Calculated properties

formula & symmetry & theory & photon energy for an interband contribution of 1 to the imaginary permittivity (light polarized along the best-conducting direction or polarization-averaged) [eV] \\
\hline
In3Se2 & R-3m & r2SCAN+rVV10, for the best-conducting or the mean polarisation & 0.36 \\